Simulation summary

## bare Ru(0001) surface, surface Ru atom (bonded to 9 Ru, and to C and Ru of the adsorbate; level with the adsorbate-free surface's top heavy atom) beside reacted Ru(EtCp)2 (split into C14H16Ru (on Ru) and 2 × H (on Ru)), coverage 0.99 × 10¹⁴ cm⁻²
PBEsol ΔSCF on r2SCAN+rVV10 geometries results
remark: its lab check passed, but had no case like this; other products may be lower
BE(Ru 3d5/2) relative to the Fermi edge with single-line experimental calibration: 279.72 eV
Ru 3d5/2 binding energy shift relative to the substrate peak: -0.27 eV